Simulation summary

HfZrNbN3 (#156), uniaxial strain ε = +1.5% along [0001]; DFT (PBEsol) (remark: doubtful); energy relative to the unstrained cell: 2.489 meV/atom
BaCuB2O5 (#5), +4.5% biaxial strain parallel to (001), zero out-of-plane strain; PET-OMat-S (machine-learned potential); energy relative to the unstrained cell: 25.83 meV/atom; mean in-plane stress, positive in tension: 6.211 GPa
YSc2InN4 (#160), +1.5% biaxial strain parallel to (0001), zero out-of-plane strain; DFT (PBE); energy relative to the unstrained cell: 7.698 meV/atom; mean in-plane stress, positive in tension: 6.349 GPa
ordered Ge0.0625Si0.9375 (#38), under biaxial strain of -1.6% in the (010) plane; DFT (PBEsol); energy relative to the unstrained cell: 6.648 meV/atom; mean in-plane stress, positive in tension: -3.319 GPa
PbSiGe2 (Pmm2), +4.5% uniaxial strain along [100]; rev-vdW-DF2; energy relative to the unstrained cell: 10.93 meV/atom; uniaxial stress, positive in tension: 2.758 GPa
Mn3AuZn2 (#65), uniaxial strain ε = -0.8% along [001]; MACE-MPA-0 (machine-learned potential); energy relative to the unstrained cell: 0.163 meV/atom; uniaxial stress, positive in tension: -0.429 GPa
ordered Hf0.5Ti0.5O2 (#7), uniaxial strain ε = +1.2% along [010]; DFT (PBE); energy relative to the unstrained cell: 0.835 meV/atom; uniaxial stress, positive in tension: 2.198 GPa
rock-salt HfC, under biaxial strain of -1.6% in the (001) plane; PET-OMat-S (machine-learned potential); energy relative to the unstrained cell: 11.51 meV/atom; mean in-plane stress, positive in tension: -9.599 GPa